First-principles data

crystal  space group  case  method  remark  result
Nb₃Rh  Fm-3m, no. 225  -  HSE  doubtful: it includes the strain energy of another functional's geometry  energy relative to the Pm-3n structure 115.8 meV/atom
Cu₃KNa₂P₂  R-3m, no. 166  -  GGA-PBEsol  -  lowest optical phonon at the zone centre (negative if imaginary) 105.9 cm⁻¹
CY₃  R-3c, no. 167  -  GGA-PBEsol  doubtful  resistivity at 300 K 152.3 μΩ cm
Nb₄Si₄Ta₃Ti  C2/m, no. 12  -  r2SCAN+SOC  -  calculated band gap 0.00 eV
Al₂WZn  I-4m2, no. 119  -  r2SCAN+rVV10  -  volume 14.4 Å³ per atom
PdTi₂Zn  I4/mmm, no. 139  -  PET-OMat-S (machine-learned potential)  -  shear modulus (Hill average) 17.83 GPa; Young's modulus (Hill average) 50.87 GPa; elastic constant C11 125.3 GPa; elastic constant C12 107.1 GPa; elastic constant C13 101.0 GPa; elastic constant C33 178.8 GPa
IrPt3  P4/mmm  -  r²SCAN  -  density 21.47 g/cm³; mean distance to the nearest neighbour 2.734 Å; lattice constant a 2.774 Å; lattice constant c 7.811 Å; mean distance from the Ir site to its 12 nearest neighbours 2.738 Å
BaS₂  I4/mcm, no. 140  -  DD-r2SCANH  -  calculated smallest direct gap 3.327 eV
CuHg2InTeS3  P1  on the lattice of CuHg2GaTeS3  r²SCAN  doubtful: the gap is so narrow that the bands may be crossed or inverted  calculated smallest direct gap 0.126 eV
CdHg3ZnSe5  Imm2  -  r²SCAN  -  lattice constant a 4.276 Å; lattice constant b 4.276 Å; lattice constant c 30.55 Å; density 6.984 g/cm³; mean distance to the nearest neighbour 2.609 Å; shortest distance from Cd to its first shell of neighbours 2.647 Å
Ge2Si  P-3m1  -0.75% biaxial strain in the (0001) plane  r2SCANh  -  calculated band gap 1.02 eV
AlAs₃In₃P  R3m, no. 160  +1.5% uniaxial deformation along [1-100]  HSE  -  lattice constant a 4.248 Å; lattice constant c 41.14 Å; density 4.909 g/cm³; mean distance to the nearest neighbour 2.543 Å; shortest distance from In to its first shell of neighbours 2.553 Å; longest distance from In to its first shell of neighbours 2.652 Å